Calculated properties

| crystal | symmetry | system | measured | method | remark | result |
|---|---|---|---|---|---|---|
| Pr5Si4 | P41212 | - | density = 5.829 g/cm³ (X-ray) | DFT (r2SCAN) | - | crystallographic density D_x 5.56 g/cc; energy relative to the most stable decomposition products -1 meV per atom; density of states at the Fermi level 0.69 per eV per atom |
| Th3P4-type La₃S₄ | - | - | superconducting temperature = 8.2 K (Th3P4 type) | isotropic Eliashberg theory in PBEsol | - | T_c (isotropic Migdal–Eliashberg) 13.1 K |
| BiGaS₃ | #11 | - | - | Boltzmann equation in r²SCAN+rVV10 | - | r2SCAN BTE coherent share of κ_lat at room temperature 4.06 %; ratio of κ_L in the most conductive direction to that in the least conductive at room temperature (Boltzmann transport, r²SCAN) 6.72; mean relative phonon linewidth at room temperature (BTE, r2SCAN) 2.77 %; mean κ_lat at room temperature obtained by solving the phonon Boltzmann equation with r2SCAN force constants 3.17 W/m-K |
| Mg4VO5 | I4/m | temperature: 300, grain: 20, mass of: V, mass: 24.3 | - | Boltzmann equation in r²SCAN+U, with V's mass set to 24.3 | without scattering by spins | b-axis κ_L at room temperature (r2SCAN+U, phonon BTE, one element's mass altered) 39.17 W/m-K; κ_ph ∥ c (300 K, phonon BTE, r2SCAN+U, mass of one atomic species changed) 37.87 W/m-K; average lattice thermal conductivity for a grain size of 20 nm at room temperature (BTE, r2SCAN+U, atomic mass of one element changed) 12.94 W/m-K |
| CaPdBi₂ | #129 | temperature: 300 | - | PET-OMAD, anharmonic (SCPH), static frequency at 300 K, on a structure that the potential relaxed and DFT didn't | - | static ω(Γ) of the lowest optical branch at room temperature (SCPH, MLIP) 30 cm⁻¹ |
| HfZr₂Ge₂ | #127 | - | - | DFT (r2SCAN) | - | crystallographic density D_x 8.73 g/cc; energy relative to the most stable decomposition products -6 meV per atom; cohesive energy 5.96 eV/atom; density of states at the Fermi level 0.72 per eV per atom |
| NdRhGe₃ | #107 | - | - | DFT (r2SCAN) | - | clean-limit coherence length (r2SCAN) 1617 nm; clean-limit London penetration depth (r2SCAN) 57 nm; twice the first moment of the Eliashberg function α²F(ω) 118 meV²; logarithmic average phonon frequency ω_log in r2SCAN 13.8 meV |
| TmMn₆Sn₆ | #191 | - | - | r²SCAN+DMFT at 600 K with a fixed double counting | - | relative resistivity variation (assumed scattering rate 1/τ → 0.1/τ) 1 %; electronic thermal conductivity κ_e in the paramagnetic state at 600 K from DMFT 6.5 W/m-K |
| LiSc₄O₅ | #87 | - | - | DFT (r2SCAN) | - | average volume per atom 10 Å3/atom |
| tetraarsenic pentasulfide | #11 | - | - | r²SCAN+rVV10 | - | magnetization M 0.0 Bohr magnetons per atom |
| Hf₃AlC₂ MAX phase | - | - | - | the bands' velocities (r²SCAN, with PBEsol's spin-orbit correction) | - | plasma energy ħω_p (r2SCAN) 3.56 eV |
| ordered CdGe₀.₅Si₀.₅P₂ | #82 | temperature: 900, bands: hse06, carriers: holes, doping: 19 | - | AMSET without the carriers' screening of phonons (r²SCAN's bands fitted to HSE06's, with spin-orbit coupling) | - | AMSET hole drift mobility at T = 900 K 25 cm²/Vs; hole mobility μ_h at 900 K along the second-highest-mobility axis (AMSET) 23 cm²/Vs; Fröhlich scattering fraction for holes in the impurity-free crystal at 900 K 91 %; intrinsic hole–polar-phonon scattering rate at 900 K 90.5 per ps; AMSET carrier mobility at a p-type doping level of 10¹⁹ cm⁻³ and T = 900 K 20 cm²/Vs; σ (p = 10¹⁹ cm⁻³, 900 K, AMSET) 31 S/cm |
| TiWCu | #129 | - | - | Meep, on r²SCAN | - | dense L/S contrast of the mask 91.1 %; mask ΔBF between two pitches 9.9 nm |
| Mg₃₀MnCrO₃₂ | #123 | - | - | r²SCAN+U | the magnetic order is undecided | magnetization M 0.1 Bohr magnetons per atom |
| FeV₂O₆ | #2 | - | FeV2O6 (phase not stated): formation enthalpy = -1899 kJ/mol, or -2.187 eV/atom (298 K) | r²SCAN+U | - | enthalpy of formation -2.2 eV/atom |
| Pd₃AgBi(101) surface | #11 | - | - | DFT (PBEsol) | - | γ_surf 1.2 J m-2 |
| Ti₃ZnO | #221 | - | - | DFT (r2SCAN) | - | average volume per atom 14 Å3/atom |
| monoclinic Cr₃Se₄ | #12 | - | - | DFT (r2SCAN) | - | photon-energy span of the hyperbolic band 0.00 eV; C* 4; lightness L* 59; a* (+ red, − green) 3; b* color value (+ yellow, − blue) -3; lowest principal plasma energy 1.39 eV |
| Ni₅Ge₃ | #15 | - | - | r²SCAN, for the best-conducting or the mean polarisation | above a zero of ε1 at 2.52 eV that is too damped to count | energy of the first plasmon for the polarisation of highest conductivity or averaged over polarisations 18.17 eV |
| Ag2ZnSnS4 | I-42m | - | - | Boltzmann equation in r²SCAN | - | r2SCAN BTE coherent share of κ_lat at room temperature 9.48 %; ratio of κ_L in the most conductive direction to that in the least conductive at room temperature (Boltzmann transport, r²SCAN) 1.87; lowest principal lattice thermal conductivity at room temperature from the phonon Boltzmann equation with r2SCAN force constants 0.84 W/m-K; mean relative phonon linewidth at room temperature (r2SCAN) 4.0 %; mean κ_lat at room temperature obtained by solving the phonon Boltzmann equation with r2SCAN force constants 1.33 W/m-K |
| AgAsO₂ | #5 | - | - | a fit to the RPA's screening (on r²SCAN's bands) | - | range-separation parameter μ 1.32 Å⁻¹ |
| CaPr2In3 | P4/mmm | - | - | DFT (r2SCAN) | 4f moments left out | magnetization M 0.0 Bohr magnetons per atom |
| BiMn₂O₆ | #162 | temperature: 300 | - | hybrid DFT (HSE06) | - | proportion of heat-carrying phonon scattering due to 4-phonon interactions at room temperature (Peierls-Boltzmann equation, HSE06 hybrid functional) 10.5 %; phonon mean free path at 50% cumulative lattice thermal conductivity at room temperature (BTE, HSE06) 23.5 nm |
| Mg₅Rh₂ | #194 | - | - | DFT (PBEsol) | - | calculated band gap 0.0 eV |